Calculated properties

compound; symmetry; system; functional; result
InGaAlN3; Cmc21; -; DFT (PBEsol); mean electron mass 0.17 m_e
WReO6; No. 51; -; rev-vdW-DF2; energy of formation -1.88 eV/atom
Cd2AsCl; P-6m2; -; DFT (PBEsol); "density of states within about 0.2 eV of the Fermi level 0.306 states/eV per atom; mean Fermi velocity 4.180 10⁵ m/s"
WSnTe4; -; ultrathin sheet; revPBE; computed band gap 0.00 eV